According to DFT-PBEsol, a neutral vacancy on the Se sublattice (V_Se) (4-fold site) in Cr3Se8 [No. 148] (33-site supercell) has an average nearest-neighbor outward relaxation at the defect site of -0.055 Å and a maximum host-atom displacement of 0.379 Å.
At the DFT (r2SCAN) level, a neutral vacancy on the Te sublattice (V_Te) (next to 6 Ge) in SnGe3SeTe3 [No. 160] (32-site supercell) shows an average nearest-neighbor outward relaxation at the defect site of -0.208 Å and a maximum host-atom displacement of 0.765 Å.
At the DFT (r2SCAN) level, a neutral vacancy on the Te sublattice (V_Te) in Cu4TeSe5 [No. 59] (40-site supercell) shows an average nearest-neighbor outward relaxation at the defect site of 0.135 Å and a maximum host-atom displacement of 0.654 Å.
At the DFT (r2SCAN) level, neutral antisite Ru on the Al sublattice (Ru_Al) (8-fold site) in Ru3CoNi2Al6 [No. 139] (24-site supercell) shows an average nearest-neighbor outward relaxation at the defect site of 0.033 Å and a maximum host-atom displacement of 0.057 Å.
According to DFT (r2SCAN), a neutral F vacancy (2-fold site) in TlCuF3 [I4/mcm] (30-atom cell) has an average nearest-neighbor outward relaxation at the defect site of 0.038 Å and a maximum host-atom displacement of 0.109 Å.
According to DFT (r2SCAN), a neutral vacancy on the Mg sublattice (V_Mg) in Mg2Sc6C [No. 225] (36-site supercell) has an average nearest-neighbor outward relaxation at the defect site of 0.031 Å and a maximum host-atom displacement of 0.060 Å.
According to DFT (r2SCAN), neutral antisite Ag on the Au sublattice (Ag_Au) (13-fold site) in Au4Ag3Al [No. 123] (32-site supercell) has an average nearest-neighbor outward relaxation at the defect site of 0.002 Å and a maximum host-atom displacement of 0.060 Å.
At the DFT (r2SCAN) level, a neutral Zn vacancy (site 2 of 5) in Cd2Zn5S6Se [R3m] (42-atom cell) shows an average nearest-neighbor outward relaxation at the defect site of 0.001 Å and a maximum host-atom displacement of 0.228 Å.
According to DFT (r2SCAN), a neutral vacancy on the Pt sublattice (V_Pt) in PtNiCu2 [No. 119] (32-site supercell) has an average nearest-neighbor outward relaxation at the defect site of -0.052 Å and a maximum host-atom displacement of 0.108 Å.
According to DFT (r2SCAN), neutral antisite Se on the Te sublattice (Se_Te) (site 3 of 4) in Ge7SSe2Te4 [No. 8] (42-site supercell) has an average nearest-neighbor outward relaxation at the defect site of -0.065 Å and a maximum host-atom displacement of 0.157 Å.
According to DFT (r2SCAN), a neutral vacancy on the Ga sublattice (V_Ga) (site 2 of 4) in Ga6AsSb5 [No. 146] (24-site supercell) has an average nearest-neighbor outward relaxation at the defect site of -0.332 Å and a maximum host-atom displacement of 0.336 Å.
At the DFT (r2SCAN) level, a neutral vacancy on the N sublattice (V_N) (next to 1 Y and 5 Zr) in YZr3N4 [No. 65] (32-site supercell) shows an average nearest-neighbor outward relaxation at the defect site of 0.072 Å and a maximum host-atom displacement of 0.086 Å.
According to DFT (r2SCAN), a neutral Rh vacancy in BaRhAl6 [P4/mmm] (32-atom cell) has an average nearest-neighbor outward relaxation at the defect site of 0.077 Å and a maximum host-atom displacement of 0.078 Å.
According to DFT (r2SCAN), a neutral vacancy on the Al sublattice (V_Al) (next to 10 Al and 2 Cr) in CrAl7 [No. 225] (32-site supercell) has an average nearest-neighbor outward relaxation at the defect site of -0.031 Å and a maximum host-atom displacement of 0.060 Å.
At the DFT (r2SCAN) level, a neutral vacancy on the Cu sublattice (V_Cu) (next to 4 Co and 8 Cu) in RuCo6Cu5 [No. 6] (48-site supercell) shows an average nearest-neighbor outward relaxation at the defect site of -0.028 Å and a maximum host-atom displacement of 0.059 Å.
At the DFT (r2SCAN) level, neutral antisite Sn on the Pd sublattice (Sn_Pd) in PdAu2Sn2 [No. 15] (30-site supercell) shows an average nearest-neighbor outward relaxation at the defect site of 0.158 Å and a maximum host-atom displacement of 0.402 Å.